Computed values

r2SCAN+U predicts that Mn3(PO4)2 [P21/c] has an electron effective mass of 0.54 electron masses. r2SCAN meta-GGA gives SrCo2Sb2 [I4/mmm] a magnetic moment of 0.39 μB per atom. r2SCAN meta-GGA predicts that WCr4Ga [F-43m] has a mean Bader basin volume (W) of 17.8 Å³, a mean Bader basin volume (Cr) of 11.1 Å³ and a mean Bader basin volume (Ga) of 13.4 Å³. r2SCAN+rVV10 predicts that Na2SbAsTe4 [P2/m] has a formation energy of -0.46 eV per atom. HSE06 hybrid DFT gives Cs2BiGaBr6 [I4/m] a computed least direct gap of 1.04 eV and a computed band gap with spin-orbit coupling of 0.00 eV. r2SCAN meta-GGA predicts that YRh4Ge6 [I-42m] has a unscreened plasma energy of free electrons of 2.96 eV, a least unscreened plasma energy over polarisations of 1.36 eV, a lowest plasmon of 18.14 eV, a sunlight absorbed by an opaque piece of 52 %, a daylight through a 10 nm film of 19 % and a width of hyperbolic range of 0.00 eV. r2SCAN shifted to the HSE06 gap predicts that Li3LuP2 [P-3m1] has a refractive index at 589 nm (across c) of 3.91 and a refractive index at 589 nm (along c) of 4.23. r2SCAN+U gives Ce2Br5F2 [Cmmm] a resistivity times mean free path along worst axis of 774 ×10⁻¹⁶ Ω m² and a spin polarisation of current of 47 %. r2SCAN meta-GGA gives CaPtP [I41md] a formation energy of -1.27 eV per atom. r2SCAN meta-GGA gives Y12SnSi4S28 [P1] a bulk over shear modulus of 2.06, a longitudinal sound speed of 5.46 km/s, a transverse sound speed of 2.96 km/s, a mean sound speed of 3.31 km/s, a Debye temperature of 355 K and a minimum lattice thermal conductivity of 0.82 W/(m K). r2SCAN meta-GGA predicts that Sc3CrS6 [R-3] has a magnetisation of 0.17 T. r2SCAN meta-GGA predicts that Mg54Ag17 [Immm] has a unscreened plasma energy of free electrons of 3.36 eV, a least unscreened plasma energy over polarisations of 3.19 eV, a lowest plasmon of 9.79 eV, a plasmonic quality −ε1/ε2 at 633 nm of 1.5, a sunlight absorbed by an opaque piece of 18 % and a daylight through a 10 nm film of 20 %. r2SCAN meta-GGA gives Hf2PdPt [Amm2] a permittivity at 633 nm (ε1) of -3.9 and a permittivity at 633 nm (ε2) of 19. r2SCAN+rVV10 predicts that Na2SrMgBi2 [Pmc21] has a distance to the next valence band of 0.03 eV. r2SCAN meta-GGA gives Mn2WGa [Fm-3m] a wavelength (dip in reflectance) of 530 nm and a reflectance (dip in reflectance) of 46 %. r2SCAN meta-GGA gives Ag6CrF12 [R-3] a states at the Fermi level of 0.28 per eV per atom. r2SCAN + spin-orbit coupling predicts that C8H14 [P21/c] has a valence spin splitting of 0.00 meV, a valence spin splitting coefficient α of 0.00 eV Å, a conduction spin splitting of 0.00 meV and a conduction spin splitting coefficient α of 0.00 eV Å. r2SCAN meta-GGA predicts that Y2IrZnC [P4/mmm] has a bulk modulus of 119 GPa. r2SCAN+U predicts that LaZnFeTiO6 [Pc] has a field gradient Vzz (La) of 11.6 ×10²¹ V/m², a field gradient's asymmetry (La) of 0.59, a quadrupole coupling size (La) of 57.7 MHz, a highest NQR line (La) of 11.9 MHz, a field gradient Vzz (Zn) of 11.7 ×10²¹ V/m² and a field gradient's asymmetry (Zn) of 0.51. r2SCAN meta-GGA predicts that Rb3PdF5 [P4/mbm] has an energy above hull of 8 meV/atom, a cohesive energy of 3.67 eV/atom and a density of 4.32 g/cm³. r2SCAN meta-GGA gives Sc6RuGa2 [P-62m] a mean Bader charge (Sc) of 1.35 e, a mean Bader charge (Ru) of -3.48 e and a mean Bader charge (Ga) of -2.30 e. r2SCAN meta-GGA gives Y5PtZn4 [P4/mmm] (remark: metallic, and in good metals electrons carry most of the heat) a bulk over shear modulus of 1.88, a longitudinal sound speed of 4.31 km/s, a transverse sound speed of 2.41 km/s, a mean sound speed of 2.68 km/s, a Debye temperature of 283 K and a minimum lattice thermal conductivity of 0.64 W/(m K). r2SCAN+rVV10 shifted to the HSE06 gap gives C20H16Cl2N4O8Pt [P-1] an onset of direct absorption at 1 per μm of 3.54 eV, a computed onset above band gap of 0.10 eV, an onset of direct absorption at 10 per μm of 3.59 eV, a direct absorption at 589 nm of 0.00 per μm and an efficiency of an ideal solar cell 0.5 μm thick by direct absorption of 1.1 %. r2SCAN+U+rVV10 gives RbCo2SnCl8 [R-3] a hole mass (in the ab plane) of 5.2 m_e. r2SCAN meta-GGA gives In4CrCl7 [C2/m] a mean field temperature of 394 K, a Curie Weiss temperature of 394 K, a magnon bandwidth of 126 meV and an exchange stiffness of 0.41 pJ/m. r2SCAN meta-GGA predicts that Ni8Al2P [Immm] has a width of hyperbolic range of 0.00 eV and a mean interband ε2 from 800 to 2500 nm of 45. r2SCAN+rVV10 shifted to the HSE06 gap predicts that BaCu2SnSe4 [I222] has a refractive index at 589 nm (along a) of 3.19, a refractive index at 589 nm (along b) of 2.89 and a refractive index at 589 nm (along c) of 2.86. HSE06 hybrid DFT predicts that Sr2CuFeO3S [P4/nmm] has an effective density of valence states at 300 K of 1.5e+20 per cm³. r2SCAN+rVV10 predicts that CrTi3S8 [R-3m] has a log moment slope with log volume of 0.17 and a hydrostatic bulk modulus of 29.9 GPa. r2SCAN+rVV10 predicts that La4BiTe3 [Cmmm] has an interband ε2 (0.5 eV) of 6.0, an interband ε2 (0.75 eV) of 2.0, an interband ε2 (1 eV) of 1.4, an interband ε2 (1.25 eV) of 1.8, an interband ε2 (1.5 eV) of 2.1 and an interband ε2 (2 eV) of 4.8. r2SCAN meta-GGA predicts that ZrTaRu2 [P4/mmm] has a sizes of spin moments (with spin-orbit coupling, Ru) of 0.22 μB and a net spin moment (with spin-orbit coupling) of 0.39 μB per formula unit. r2SCAN+U+rVV10 predicts that Cu(AsF6)2 [P-1] has a formation energy of -2.20 eV per atom.